Computed values

When trigonal Li2W3O9 (P-3m1) is calculated with PET-OMAD-S (machine-learned potential), the lowest zone-center optical phonon frequency (negative if imaginary) is -85.63 cm^-1.